DFT results

r2SCAN with HSE06 band edges gives a Gd dopant on a Si site (Gd<sub>Si</sub>) in β-Si<sub>3</sub>N<sub>4</sub> (growth conditions giving the lowest defect formation energy) a midgap formation energy of 3.76 eV.
r2SCAN with HSE06 band edges gives a La-on-Ba antisite (La<sub>Ba</sub>) in Ba<sub>2</sub>LaBiO<sub>6</sub> in No. 12 (growth conditions giving the lowest defect formation energy) a midgap formation energy of 0.31 eV.